DFT results

At the ωB97M-V//ωB97X-D3(BJ) level, the gas-phase dissociation Y(vinyl)Cl2 → YCl2 + C2H3 (remark: not checked against measurements) shows a D_0 of 3.59 eV. According to DD-PBE0 on HSE06 geometries, a Na substitutional on Ga in wurtzite GaN (charge -1, spin 1/2, about Cs symmetry, nucleus: Ga with 4 N at 1.94 to 1.96 Å, 3.44 Å from the atom with the most spin, mean of 2 alike) has a ⁶⁹Ga quadrupolar coupling constant C_Q of 4.10 MHz and a site spin magnetisation (Voronoi-cell integration) of -0.001 electrons. At the r2SCAN level, rhombohedral InGaZnO4 (R3m) with Al substituting for 25% of the Zn (3.1×10²¹ dopants per cm³) (host crystal with unmixed Ga and Zn layers at its undoped r2SCAN lattice constants, regularly spaced neutral dopants, without spin-orbit effects) (remark: not checked against measurements; the valence band edge is ill-defined) shows a shift caused by doping in the lowest of the levels split from the top of the valence band of -0.816 eV, a VBM spectral weight (lowest split component) of 14 %, a valence band edge shift due to doping (second split component from the bottom) of -0.373 eV and a spectral weight carried by the second-lowest component of the split valence band maximum of 48 %. At the HSE06-D3(BJ)//r²SCAN+rVV10 level, a full inhibitor layer of pyrrole (bound by pyrrole + OH* → C4H4N* + H2O) on amorphous HfO2 with 6.7 OH per nm² (1.19 nm² cell, 3.3 molecules per nm²) (remark: r2SCAN+rVV10 missed its lab check on layers' densities and losses; one patch of a glass that a learned potential made; the full layer is unfavourable at 200 °C and 100 Pa) shows a mean reaction energy per molecule of 0.34 eV and a reaction energy for reinstating the most weakly bound molecule in the layer of 0.41 eV. At the r²SCAN+rVV10 level, an N atom (bonded to H, N and C, and to Mo of the surface) of intact adsorbed 1,2,4-triazole on adsorbate-free Mo (110) facet (surface coverage 0.89 nm⁻²) shows a N–H bond length of 1.02 Å, a N–N bond length of 1.46 Å, a N–C bond length of 1.49 Å, a N–Mo(surf) bond length of 2.18 Å and a perpendicular height above the outermost heavy atom of the adsorbate-free substrate of 2.1 Å. At the LC-ωPBE-D3(BJ)/SMD//B3LYP-D4 level, the aqueous cleavage of the Si-N bond of Si(SiH3)(NH2)2-NHSiH3 (a cluster model of silicon-rich nitride) by HF2⁻ (extra explicit waters: 3, etchant: 1 M, mechanism: associative) (remark: this method missed its lab check) shows a Gibbs energy change ΔG for forming the prereaction complex from the separated reactants at 25 °C of 26.6 kJ mol⁻¹, a first transition-state free energy referenced to the reactants at infinite separation (silicon–fluorine bond formation, 25 °C) of 31.6 kJ mol⁻¹, a Gibbs free energy of the first intermediate (adduct) relative to the separated reactants at 25 °C of -29.7 kJ mol⁻¹, a G(TS2) − ΣG(isolated reactants) for the Si–F bond-forming step at 25 °C of 35.3 kJ mol⁻¹, a G(INT2, adduct) − G(separated reactants) at 25 °C of 10.1 kJ mol⁻¹ and a Gibbs energy ΔG of transition state 3 (hydrogen transfer step) with respect to infinitely separated reactants at 25 °C of 28.8 kJ mol⁻¹. According to PBE0-D3(BJ)//ωB97X-D3(BJ), the gas-phase dissociative electron attachment e⁻ + triazole → C2H2N3⁻ (SMILES C1=NC=N[N]1) + H (parent molecule: 1,2,4-triazole) (remark: not checked against measurements) has an E_th (thermochemical, 0 K) of 1.33 eV. According to LAK on r²SCAN geometries, a Ga atom (bonded to 4 O; to 5 O without the defect; 2.49 Å from the defect) at an O vacancy (charge 0; the missing O was bonded to 1 In and 2 Ga; nearest metals In at 1.4 Å, Ga at 2.0 Å, Ga at 2.5 Å, Zn at 3.5 Å and Ga at 3.5 Å) in amorphous indium gallium zinc oxide with an atomic ratio of In:Ga:Zn = 2:3:1 (remark: such values missed their lab check; a learned potential made the glass) has a NQCC C_Q for Ga-71 of -12.6 MHz. According to r2SCAN, a F substitutional on O in α-Al2O3 (space group No. 167) (relaxed off-site F, interstitial–vacancy-like configuration, defect charge -1) has a distance r(F–Al) to the 4th nearest Al (counting atoms neighbouring F or its site before relaxation) of 2.89 Å and a F–Al bond-stretching force constant (4th closest Al atom among the neighbours of F and of its original site) of 0.9 eV/Å². At the HSE06-D3//r²SCAN+rVV10 level, Hf(OiPr)4 adsorbed on Si(100)-(2×1), with one OH and one H on each dimer, and every OH on the same side of the row (molecular adsorption, coverage 0.42 nm⁻²) (remark: not checked against measurements; counts from the monomer, though the vapour can be largely dimers) shows a ΔE_ads (negative means binding) of -1.46 eV. At the TASK on r²SCAN geometries level, chlorine-doped SnO2 (P42/mnm) with [Cl_O] = 8.6×10²⁰ cm⁻³ (1.56% of that sublattice) (neutral dopant superlattice, r2SCAN cell parameters of the undoped host, mm2 (C_2v) symmetry at the dopant, SOC excluded) (remark: not checked against measurements; another form is close in energy, and other methods may prefer it) shows a shift of the valence band maximum on doping, referenced to the host atomic cores of -0.019 eV, an unfolded weight at the valence band edge E_v of 96 %, a chlorine character of the valence band edge of 0.6 %, a CBM shift upon doping, with host-core alignment of -0.040 eV, a fraction of spectral weight preserved at the conduction band edge of 99 % and a CBM weight on Cl of 0.8 %. According to LDA, Si-alloyed anatase TiO2 with 1 Si on the Ti sublattice per 8 formula units ((101)-oriented film under 0% biaxial strain, space group P-42m, axes of the ideal anatase cell, single domain, 0 K, constant strain) (remark: the same calculation in r2SCAN+rVV10 missed its lab check) has a directionally averaged static relative permittivity ε_r of 34.2, a static out-of-plane permittivity of 37.3, a static dielectric constant along a of 39.4, a b-axis static dielectric constant of 39.4 and a static dielectric constant along c of 23.8.